Computed values

At the r2SCAN+rVV10 level, PtTaSe2Te2 (P-3m1, No. 164) shows a lattice parameter a of 3.711 Å and a lattice parameter c of 12.35 Å.